[r2SCAN] Ba2Pt2Al (R-3m), (10-10) slab, 3.8 Å film (remark: doubtful: it includes the strain energy of another functional's geometry): E_surf = 0.54 J/m²
[LDA] YScCSe (R3m), (11-20) slab, 3.6 Å film (remark: doubtful: it includes the strain energy of another functional's geometry): E_surf = 1.31 J/m²
[rMS-RPBEl] YbFe4Ge2 (P4_2/mnm), (100) slab, 10.6 Å film (remark: doubtful: it includes the strain energy of another functional's geometry): E_surf = 1.48 J/m²
[PET-OMat-S+D3(BJ) (machine-learned potential)] Cu3Au-type Pd3Sn, (311) slab, 4.8 Å film: E_surf = 1.96 J/m²
[LDA] SrMgAu (Pnma), (001) surface, 13.4 Å film (remark: doubtful: it includes the strain energy of another functional's geometry): E_surf = 1.04 J/m²
[r²SCAN+SOC] SrMgZnGe2 (I-4m2), (100) surface, 6.6 Å film: E_surf = 0.96 J/m²
[PBEsol] La3Pd2Si2N3 (I4/mmm), (100) slab, 5.8 Å film: E_surf = 1.42 J/m²
[HISS] TiBi2 (Fddd), (010) slab, 5.1 Å film (remark: doubtful: it includes the strain energy of another functional's geometry): E_surf = 0.76 J/m²
[HSE06] ZrTa5Nb4 (P4/mmm), (101) slab, 9.7 Å film (remark: doubtful: it includes the strain energy of another functional's geometry): E_surf = 2.36 J/m²
[MACE-MPA-0 (machine-learned potential)] Pd5AgZn4 (P4/mmm), (110) slab, 8.2 Å film: E_surf = 1.21 J/m²
[PBEsol] ZrAuIn (P6_3mc), (11-20) slab, 9.1 Å film: E_surf = 1.65 J/m²
[PBEsol] ZrNbAlC (P-6m2), (11-20) slab, 6.3 Å film: E_surf = 2.44 J/m²
[LDA] SrNi2In2 (C2/m), (110) slab, 11.4 Å film (remark: doubtful: it includes the strain energy of another functional's geometry): E_surf = 1.12 J/m²
[PET-OMAD-S (machine-learned potential)] Ag2SO3 (silver sulphite) (P2_1/c), (001) slab, 4.7 Å film: E_surf = 0.27 J/m²
[vdW-DF2] Ir2S3 (Pbcn), (010) surface, 9.0 Å film (remark: doubtful: it includes the strain energy of another functional's geometry): E_surf = 1.19 J/m²
[r²SCAN+SOC] Mg3RhPt2 (P-3m1), (10-10) slab, 7.6 Å film (remark: doubtful: it includes the strain energy of another functional's geometry): E_surf = 1.88 J/m²
[PBEsol] Ti6CoCu (I4/mmm), (100) slab, 6.3 Å film: E_surf = 2.03 J/m²
[HSEsol] Zr3Au2In (P4/mmm), (110) slab, 8.7 Å film (remark: doubtful: it includes the strain energy of another functional's geometry): E_surf = 1.60 J/m²
[PBEsol] ScAgSn (P-6m2), (11-20) slab, 9.3 Å film: E_surf = 1.21 J/m²
[MACE-MPA-0 (machine-learned potential)] Ba2Au2SnAs (P-6m2), (11-20) slab, 9.2 Å film: E_surf = 0.57 J/m²
[HSE06] Cs2CuAuBr6 (I4/mmm), (100) slab, 11.3 Å film: E_surf = 0.08 J/m²
[r2SCAN] Co2PtNi3 (Amm2), (010) slab, 3.9 Å film (remark: doubtful: the cell's symmetry or starting geometry may have kept it from a lower structure): E_surf = 2.29 J/m²
[PBEsol] HfTiZnGa (I-4m2), (100) slab, 6.2 Å film: E_surf = 1.84 J/m²
[r²SCAN+rVV10] SrPdNiAl5 (Imm2), (100) slab, 10.1 Å film: E_surf = 1.53 J/m²